Computed values

crystal	symmetry	method	result
In5Pd6	P3m1	r²SCAN	average volume per atom 18.1 Å³/atom
PtY2BaO5	P4/mbm	HSE	theoretical E_gap 4.06 eV
AgP2	P21/c	HSE	theoretical direct gap Eg^dir 1.36 eV
Al2Ni3Gd	P6/mmm	r²SCAN	net magnetization 1.20 μ_B/atom
MnSbF8	C2/m	r2SCAN+U+rVV10	largest atomic magnetic moment 3.17 μB; magnetization 0.00 T; ferromagnetic stabilization energy relative to the lowest competing magnetic order -1 meV per magnetic atom
AlInCdTe4	I-4	r²SCAN	ΔEf -0.54 eV per atom
Co3Pt2O10H4	P-1	the learned potential PET-OMATPES, at its own relaxed structure and not DFT's	volume V after geometry optimisation with a machine-learned force field 9.24 Å³/atom; MLIP formation energy (MLIP-relaxed structures) -0.972 eV per atom; ML-potential decomposition energy (negative if stable, all structures relaxed with the same potential) 54 meV/atom
Zn2LiBO4	I-42m	r²SCAN	ρ_calc 4.64 g cm⁻³; formation energy with respect to competing phases 32 meV/atom; crystal binding energy relative to isolated atoms 4.83 eV per atom
Cu3GdPb2Sr2O8	P4/mmm	r²SCAN	average volume per atom 14.4 Å³/atom
IrCa2TlO6	C2/m	r²SCAN	net magnetization 0.00 μ_B/atom
MnNa2Se3	C2/m	r²SCAN	average volume per atom 22.0 Å³/atom
Cr2OSe2	I4/mmm	r2SCAN+rVV10	ferromagnetic stabilization energy relative to the lowest competing magnetic order -265 meV per magnetic atom